HISS run on one F atom replacing one O atom in amorphous In-Ga oxide (In:Ga atomic ratio 1:1), O site originally coordinated by Ga (1.83 Å) and two In (2.11 and 2.16 Å) (remark: a learned potential made the glass; not checked against measurements; one site in one model) finished: reaction energy for filling the oxygen vacancy with ½F2 (charge state 0 → +1, Fermi level at the CBM, negative if favorable) = -4.51 eV, reaction energy for filling the oxygen vacancy with ½F2 (charge state +2 → +1, Fermi level at the CBM, negative if favorable) = -6.07 eV
LDA on r²SCAN+rVV10 geometries run on Si substituting for Hf at a (011)-oriented head-to-tail 90° domain wall in ferroelectric orthorhombic HfO2 (Pca21), twin operation (a,c,b) swapping the b and c axes, q = 0, defect position (0, 0, 0) in the non-polar parent cell, wall area per defect 74 Å² (remark: not checked against measurements) finished: absolute domain-to-domain energy difference of the defect = 0.000 eV
HISS run on missing O atom with 2 F atoms added, near the boundary of amorphous HfO2 on amorphous InGaZn4O7, 1.8 Å into the a-InGaZn4O7 from interface 1 (remark: one site in one model; not checked against measurements) finished: E_b relative to 2 free F atoms (positive if bound), at fixed charge q = 0 = 9.63 eV
r²SCAN+rVV10 run on polar o-HfO2 co-doped on the cation sublattice with La (6.25%) and Nb (6.25%), (001) layer biaxially strained by +2%, one Hf28La2Nb2O64 quasirandom cell, no configurational averaging finished: Q_Bader(La), mean = 2.16 e, Q_Bader(Hf), mean = 2.73 e, Q_Bader(Nb), mean = 2.86 e, Q_Bader(O), mean = -1.35 e
r²SCAN ΔSCF on r²SCAN+rVV10 geometries run on clean (-111)-oriented monoclinic ZrO2 surface, N atom (in C3H8N; bonded to 2 C, and to Zr of the surface) of the adsorbed product of the step Hf(NEtMe)4 → Hf(NEtMe)3* + NEtMe*, 0.75 nm⁻² coverage (remark: not checked against measurements; the product may have lower forms) finished: E_B(N 1s) − E_B(N 1s of N bonded to 2 C and one Hf in gaseous TEMAH) = -0.85 eV, initial-state N 1s CLS (ref. N bound to 2 C and Hf in TEMAH gas) = 0.30 eV, final-state contribution to the N 1s core-level shift relative to N bonded to 2 C and Hf in gas-phase Hf(NEtMe)4 = -1.15 eV
r²SCAN+rVV10 run on Q³ α-cristobalite SiO2(101) surface (4.9 SiOH nm⁻²), band of the Hf-O stretch of OH bonded to Hf (the higher in wavenumber of 2 such; one mode per cell) at the reacting site after the step Hf-O-H* + SiCl4 → Hf-O-SiCl3* + HCl (earlier: HfCl4 binds at O-H and loses Cl as HCl, then H2O replaces the grafted group's Cl with OH, releasing HCl (three times)), cell area 1.6 nm² (remark: such values missed their lab check in r2SCAN+rVV10; the product may have lower forms) finished: harmonic frequency = 633 1/cm
r2SCAN run on bixbyite indium(III) oxide in Ia-3, niobium at the indium position (Nb_In), In site (6 × O, 2.13–2.23 Å), q = +2 finished: mean QTAIM charge q(O) of 2 atoms 1.9 Å from the centre of the defect = -1.25 e, mean QTAIM charge q(O) of 2 atoms 2.0 Å from the centre of the defect = -1.25 e, mean QTAIM charge q(O) of 2 atoms 2.2 Å from the centre of the defect = -1.29 e, mean QTAIM charge q(In) of 6 atoms 3.4 Å from the centre of the defect = 1.94 e, mean QTAIM charge q(O) of 2 atoms 3.8 Å from the centre of the defect = -1.28 e, net atomic charge from Bader analysis for one In atom 3.8 Å from the center of the defect = 1.95 e
unimolecular rate theory on ωB97M(2)//PBE0-D3(BJ) run on gaseous RhF3, partial pressure 10 Pa in 100 Pa of N2 (remark: the same calculation in ωB97M-V missed its lab check on main-group rates) finished: lg(k_upper / s⁻¹) at 100 °C, one-step unimolecular decomposition, sum over channels = -21.4, lg(k_upper / s⁻¹) at 200 °C, one-step unimolecular decomposition, sum over channels = -14.4, lg(k_upper / s⁻¹) at 300 °C, one-step unimolecular decomposition, sum over channels = -10.0, lg(k_upper / s⁻¹) at 400 °C, one-step unimolecular decomposition, sum over channels = -6.9, temperature at which the upper bound on the total single-step unimolecular decomposition rate constant reaches 0.01 s⁻¹ = 670 °C
r2SCAN run on a-In–Ga–Zn–O with cation ratio In:Ga:Zn = 3:1:2, O atom (bonded to 2 In, 1 Ga and 1 Zn at 1.85 to 2.34 Å), defect-free, melt-quenched sample 6 (remark: such values missed their lab check; a learned potential made the glass) finished: C_Q (e²qQ/h) of ¹⁷O = -2.20 MHz, EFG asymmetry parameter η = 0.24
r2SCAN run on H_i in low-density a-InGaZnO4 (ρ = 5.53 g/cm³) (remark: a learned potential made the glass; not checked against measurements; the RPA puts such levels lower in energy; some of its traps are shallow in r2SCAN, and may ionise in a larger cell) finished: SD over samples of the (+1/-1) charge-transition level between the most stable sites of each charge = 0.13 eV
binary-encounter-Bethe (BEB) theory on Hartree-Fock orbitals with an ωB97M-V threshold run on gaseous [GaH3]2, name: gallium trihydride dimer (remark: not checked against measurements) finished: total electron-impact ionization cross section at the peak = 8.09 Å², electron kinetic energy at the ionisation cross-section peak (E_peak) = 71 eV
optB88-vdW//rev-vdW-DF2 run on CuAl2 in I4/mcm, (100) surface, outer planes as cut: Al2/Al2/Cu2/Al2 at depths of 0.0/1.1/2.1/3.0 Å, axes: 6.0 × 6.0 × 4.9 Å (remark: not checked against measurements) finished: work function = 4.51 eV